MS2 predicts that SnNiPtSc (F-43m) has a ΔEf of -0.7 eV atom⁻¹.
r²SCAN predicts that ordered GaAs0.4Sb0.6 (R-3m) has a ΔEf of 0.0 eV atom⁻¹.
r2SCAN+D4 predicts that Ag2CuC3N3SeS2 (Cm) (remark: doubtful: it includes the strain energy of another functional's geometry) has a ΔEf of 0.2 eV atom⁻¹.
PET-OMat-S (machine-learned potential) gives Li2PbGeSeS3 (Cm) a ΔEf of -0.8 eV atom⁻¹.